DFT results

Compound & Space group & Theory & Result \\
\hline
tetragonal Mg-Ir-Ga compound MgIrGa$_{5}$ & P4/mmm & r²SCAN & intensity reflection coefficient at 450 nm 59 %; intensity reflection coefficient at 550 nm 65 %; intensity reflection coefficient at 633 nm 62 %; intensity reflection coefficient at 650 nm 61 % \\
orthorhombic GdUTe$_{4}$ (gadolinium uranium telluride) & Imm2 & r2SCAN+rVV10 & Gd-projected spin moment magnitude from a calculation with spin-orbit coupling 7.04 μ_B; U-projected spin moment magnitude from a calculation with spin-orbit coupling 2.18 μ_B \\